- trigonal CHfNbS [P-3m1, trigonal]: r²SCAN-L (remark: doubtful: it includes the strain energy of another functional's geometry) energy relative to the P-6m2 order 1.759 meV/atom
- orthorhombic AgAuIn4 [Amm2, orthorhombic]: DFT (r2SCAN) (remark: doubtful: the cells may differ in a second way, such as a distortion that only some of them made, so their differences needn't come from the stated change) energy relative to the P-6m2 order -7.161 meV/atom
- orthorhombic AgAs2AuCa2 [Pmmn, orthorhombic]: DFT (r2SCAN) energy relative to the P-6m2 order 2.597 meV/atom
- HfZrSbAs [P63mc]: hybrid DFT (HSE06) (remark: doubtful: it includes the strain energy of another functional's geometry) energy relative to the P-6m2 order -0.875 meV/atom